DFT results

CrSi (P21/c)
functional: DFT (r2SCAN)
lattice constant a: 4.471 Å
lattice constant b: 4.439 Å
lattice constant c: 5.304 Å
density: 5.682 g/cm³
mean distance to the nearest neighbour: 2.365 Å
β of the conventional cell: 117.2 °
lab value: CrSi (B20, P213): density 5.22 g/cm³

tetragonal RbLi2CrO4 (I-42m, #121), nonmagnetic calculation
functional: DFT-PBEsol
lattice constant a: 5.378 Å
lattice constant c: 7.202 Å
density: 3.433 g/cm³
mean distance to the nearest neighbour: 1.928 Å

trigonal Ru2AgCu5 (P3m1, #156), ε_[0001] = +3%, uniaxial
functional: DFT (r2SCAN)
lattice constant a: 2.614 Å
lattice constant c: 17.81 Å
density: 9.889 g/cm³
mean distance to the nearest neighbour: 2.590 Å
shortest distance from Ru to its first shell of neighbours: 2.614 Å
longest distance from Ru to its first shell of neighbours: 2.980 Å

trigonal In2Al4P3Sb3 (P3m1, #156)
functional: DFT (r2SCAN)
lattice constant a: 4.210 Å
lattice constant c: 20.73 Å
density: 4.154 g/cm³
mean distance to the nearest neighbour: 2.497 Å
shortest distance from Al to its first shell of neighbours: 2.356 Å
longest distance from Al to its first shell of neighbours: 2.663 Å

monoclinic Sc8C2N2Se3S (C2/m, #12), -1.5% (001) biaxial strain
functional: DFT (r2SCAN)
lattice constant a: 11.80 Å
lattice constant b: 6.822 Å
lattice constant c: 7.245 Å
density: 4.615 g/cm³
mean distance to the nearest neighbour: 2.397 Å
shortest distance from N to its first shell of neighbours: 2.305 Å

hexagonal WTe2 (P-6m2, #187), -1.5% (0001) biaxial strain
functional: r2SCAN+rVV10
lattice constant a: 3.496 Å
lattice constant c: 29.27 Å
density: 9.413 g/cm³
mean distance to the nearest neighbour: 2.718 Å
shortest distance from W to its first shell of neighbours: 2.717 Å
longest distance from W to its first shell of neighbours: 2.719 Å
lab value: unstrained WTe2 (Pmn21): density 9.4 g/cm³

orthorhombic Ag2GeSiTe4 (Fmm2, #42), ε_[001] = -2%, uniaxial
functional: hybrid DFT (HSE06)
lattice constant a: 8.321 Å
lattice constant b: 9.877 Å
lattice constant c: 11.94 Å
density: 5.599 g/cm³
mean distance to the nearest neighbour: 2.630 Å
shortest distance from Te to its first shell of neighbours: 2.491 Å

triclinic In3AlSb4 (P-1, #2), ordered C2/m structure with 42% unlike-atom pairs
functional: DFT-PBEsol
lattice constant a: 4.155 Å
lattice constant b: 7.290 Å
lattice constant c: 7.380 Å
density: 6.754 g/cm³
mean distance to the nearest neighbour: 2.911 Å